* B2 CoAl, (110) facet, film thickness 6.0 Å: PW91 density of states within about 0.2 eV of the Fermi level 0.838 states/eV per atom
* Cu₂Al₃, (010) slab, t_film ≈ 9 Å, surface ∥ parent {331}_cubic: GGA-PBE density of states within about 0.2 eV of the Fermi level 0.364 states/eV per atom
* tetragonal LaNiSi [I4₁md], (100) facet, film thickness 6.3 Å: GGA-PBE density of states within about 0.2 eV of the Fermi level 0.848 states/eV per atom
* TaTiSi₂, (100) slab, around 10 Å in thickness, indices relative to the ordered structure's axes: r²SCAN density of states within about 0.2 eV of the Fermi level 0.586 states/eV per atom
* monoclinic TiSnSe₄ [P2/m], two-dimensional crystal, 2L: DFT-LDA density of states within about 0.2 eV of the Fermi level 0.229 states/eV per atom
* tetragonal LaC₂ [I4/mmm]: DFT-LDA density of states within about 0.2 eV of the Fermi level 0.298 states/eV per atom, mean Fermi velocity 8.551 10⁵ m/s
* rhombohedral PdBr₂ [R3̄m], two-dimensional crystal, 1 monolayer: DFT-LDA density of states within about 0.2 eV of the Fermi level 2.063 states/eV per atom
* W3Mo2 [Fmmm]: GGA-PBEsol density of states within about 0.2 eV of the Fermi level 0.512 states/eV per atom
* monoclinic ordered Sn₀.₅Si₂.₅C [Cm]: r²SCAN density of states within about 0.2 eV of the Fermi level 0.056 states/eV per atom
* black As: GGA-PBEsol density of states within about 0.2 eV of the Fermi level 0.087 states/eV per atom
* ZrNiSi2 [Pmn21], (100) surface, 3.8 Å film: GGA-PBE (remark: doubtful) density of states within about 0.2 eV of the Fermi level 0.423 states/eV per atom
* orthorhombic Fe₂PtPd [Pmmm], (110) facet, film thickness 4.3 Å: DFT-LDA density of states within about 0.2 eV of the Fermi level 1.032 states/eV per atom, largest spin moment on one atom 2.856 μB
* tetragonal PtNiGa₂ [P4/mmm], (110) facet, film thickness 8.5 Å: DFT-LDA (remark: doubtful) density of states within about 0.2 eV of the Fermi level 0.490 states/eV per atom
* 1T-CrTe₂ [P3̄m1], two-dimensional crystal, 1 monolayer: optB88-vdW density of states within about 0.2 eV of the Fermi level 0.578 states/eV per atom, spin polarisation near the Fermi level 64.63 %, largest spin moment on one atom 2.880 μB
* orthorhombic ZrWSi [Ima2]: GGA-PBEsol density of states within about 0.2 eV of the Fermi level 0.545 states/eV per atom, shear modulus (Hill average) 105.7 GPa, Young's modulus (Hill average) 269.6 GPa
* VPdNi [Imm2], (110) surface, 6.5 Å film: GGA-PBE density of states within about 0.2 eV of the Fermi level 1.024 states/eV per atom
* C49 ZrSi₂, (001) facet, film thickness 9.2 Å: GGA-PBE density of states within about 0.2 eV of the Fermi level 0.384 states/eV per atom
* L12 MgAg3 [Pm-3m], (111) surface, 7.1 Å film: revPBE (remark: doubtful) density of states within about 0.2 eV of the Fermi level 0.398 states/eV per atom
* fcc Pd: GGA-PBE density of states within about 0.2 eV of the Fermi level 2.127 states/eV per atom, mean Fermi velocity 2.866 10⁵ m/s
* orthorhombic CoNiGe₂ [Pmn2₁], (010) facet, film thickness 16.0 Å: GGA-PBE density of states within about 0.2 eV of the Fermi level 0.687 states/eV per atom
* hexagonal Cu₃Sn [P6₃/mmc], (0001) facet, film thickness 4.3 Å: PBE+D3 density of states within about 0.2 eV of the Fermi level 0.483 states/eV per atom
* TiCoCuAl [Pmm2], (110) surface, 8.7 Å film: r²SCAN density of states within about 0.2 eV of the Fermi level 0.925 states/eV per atom
* rhombohedral TiWC₂ [R3̄m]: DFT-LDA density of states within about 0.2 eV of the Fermi level 0.303 states/eV per atom, mean Fermi velocity 6.178 10⁵ m/s
* TaSnS2Se2 [Pm], sheet, 1 layer: DFT-LDA density of states within about 0.2 eV of the Fermi level 0.432 states/eV per atom
* epsilon-Cu₃Sb [Pmmn]: r²SCAN density of states within about 0.2 eV of the Fermi level 0.261 states/eV per atom
* monoclinic Ru₂PtNi [C2/m], (010) facet, film thickness 5.4 Å: r2SCAN+rVV10 density of states within about 0.2 eV of the Fermi level 1.739 states/eV per atom
* MoGeSi [I4mm]: r²SCAN density of states within about 0.2 eV of the Fermi level 0.083 states/eV per atom, shear modulus (Hill average) 172.6 GPa, Young's modulus (Hill average) 400.1 GPa, elastic constant C11 381.2 GPa, elastic constant C12 103.5 GPa, elastic constant C13 87.03 GPa
* fcc Ni, (110) facet, film thickness 3.7 Å: GGA-PBEsol density of states within about 0.2 eV of the Fermi level 1.862 states/eV per atom, spin polarisation near the Fermi level -81.76 %, largest spin moment on one atom 0.790 μB
* SnSTe [P3m1], sheet, 3 layers: r²SCAN density of states within about 0.2 eV of the Fermi level 0.238 states/eV per atom
* orthorhombic TaW [Cmmm], (100) facet, film thickness 6.4 Å: GGA-PBE density of states within about 0.2 eV of the Fermi level 1.501 states/eV per atom
* SnGeO4, (100) film, about 10 Å thick ({110} on the underlying tetragonal axes), with Te for the outermost O: PBE+D3(BJ) (remark: doubtful) density of states within about 0.2 eV of the Fermi level 0.131 states/eV per atom
* orthorhombic Ti₃Nb₂N₅ [Immm]: LDA (VWN) density of states within about 0.2 eV of the Fermi level 0.446 states/eV per atom